1. Al (Fm-3m), Pt on Al's site next to a vacancy of Al, in the lowest form on its migration path: RPBE (remark: the same calculation in PBEsol missed its lab check) algebraically smallest eigenvalue of P_ij, the elastic dipole tensor (positive if the crystal expands) -6.9 eV, median of the three elastic dipole tensor eigenvalues (positive when the crystal tends to expand) -4.6 eV, elastic dipole tensor, max. principal value (> 0 for expansion) -4.6 eV